First-principles data

MgHg₂Cl₆ (space group C2/m)
functional: r2SCAN+rVV10
remark: doubtful: it includes the strain energy of another functional's geometry
formation energy from the elements: -1.25 eV/atom